DFT results

Within PBEsol, SnSiO4 [Cmmm] is found to have a volumetric mass density of 5.862 g/cm3, a mean nearest-neighbour distance of 1.839 Å, a unit-cell parameter a of 6.276 Å, a lattice parameter b of 6.437 Å, a cell parameter along the c axis of 2.956 Å and an average of the 6 shortest interatomic distances from the Sn site of 2.040 Å.
Within HSE06, hexagonal AgSiY [P6_3/mmc] is found to have a compression modulus of 90 GPa.
Within r2SCAN, orthorhombic CuMg2Zr [Cmcm] is found to have a N(E) within ~0.2 eV of EF of 0.660 states/eV per atom and an E − E(I4/mmm) of 76.81 meV/atom.
trigonal Cd5PbSe4Te2 [P3m1] was studied in PET-OMat-S (machine-learned potential) (remark: without LO-TO splitting), where its maximum zone-center phonon frequency (no LO-TO splitting) equals 176 1/cm.